* Mo (Im-3m), Rh migration by the vacancy mechanism, on Mo's site, paired with a vacancy of Mo: optB86b-vdW on r²SCAN geometries (remark: not checked against measurements) migration barrier in all three dimensions 1.13 eV, highest saddle-point energy for solute jumps, relative to the most stable solute–vacancy pair 0.78 eV, solute–vacancy binding energy (positive = attractive) 0.47 eV
* non-crystalline In–Ga–Zn oxide with [In]:[Ga]:[Zn] = 4:2:3, O atom (bonded to 2 In and 2 Zn at 1.95 to 2.52 Å), pristine structure from quench run 4: r²SCAN with semicore states (remark: such values missed their lab check; a learned potential made the glass) ¹⁷O quadrupole coupling C_Q (eQV_zz/h) 2.54 MHz
* a-InGaZnO4 obtained at a quenching rate of 270 K ps⁻¹, O atom (bonded to 2 In and 2 Zn; 2.71 Å from the defect) at interstitial H (charge -1; as H on metal; nearest metals Zn at 1.6 Å, Zn at 2.0 Å, In at 2.7 Å, Ga at 2.8 Å and Zn at 3.1 Å): LAK on r²SCAN geometries (remark: such values missed their lab check; a learned potential made the glass; usually not the lowest form at this charge; includes a lasting rearrangement of the glass) ¹⁷O quadrupole coupling C_Q (eQV_zz/h) -3.59 MHz
* two-atom system of uncharged Si and Tc in free space, b = 0 trajectory on the lowest electronic state found, as a function of relative translational energy: scalar-relativistic MP2 (remark: not checked against measurements) r_min(E = 1000 eV) 0.522 Å, r_min(E = 3000 eV) 0.3519 Å
* Si(001)-2x1:Cl, reaction SiCl2(g) + Cl* → SiCl3* (insertion in a surface bond) at a surface Si atom, surface supercell of 2.36 nm²: transition-state theory on r²SCAN+rVV10 (remark: not checked against measurements) log10 of the reaction rate per free site in s⁻¹ from the gas at 1 Torr and 400 °C 0.2, log10 of the reaction rate per free site in s⁻¹ from the gas at 1 Torr and 600 °C 0.5, log10 of the reaction rate per free site in s⁻¹ from the gas at 1 Torr and 800 °C 0.7, log10 of the reaction rate per free site in s⁻¹ from the gas at 1 Torr and 1000 °C 0.9, log10 of the rate constant in s⁻¹ from the adsorbed state at 400 °C 9.1, log10 of the rate constant in s⁻¹ from the adsorbed state at 600 °C 9.6
* wurtzite AlN with Zn on 16.7% of the cation sites and Zr on 16.7% of the cation sites, (0001) film at -3% biaxial strain, one quasi-random Al32Zn8Zr8N48 cell: DFT (PBEsol) (remark: the same calculation in HSE06 missed its lab check) calculated bandgap energy (counting any defect levels) 1.7 eV
* a single Pt adatom on Cu(111): transition-state theory on RPBE with r²SCAN+rVV10's prefactor (remark: the same calculation in r2SCAN+rVV10 missed its lab check on barriers; only a scale, as the barrier is under 3 kT) hopping rate per path in the easiest direction at 25 °C 3.9e+11 s⁻¹, hopping rate per path in the easiest direction at 100 °C 5.3e+11 s⁻¹, hopping rate per path in the easiest direction at 250 °C 7.7e+11 s⁻¹, hopping rate per path in the easiest direction at 400 °C 9.4e+11 s⁻¹
* a shorted capacitor of polar (Pca21) HfO2 (111) between Rh(111) electrodes, 6 cation planes thick, fcc Rh strained to fit the film, abrupt single-domain model, polarization counted from cubic fluorite: PBEsol with a finer k-mesh on r²SCAN+rVV10 geometries (remark: the same calculation in r2SCAN+rVV10 missed its lab check; includes any change in the interface's bonding) electron barrier change ΔΦn upon polarization switching (away from the electrode minus toward it) -0.09 eV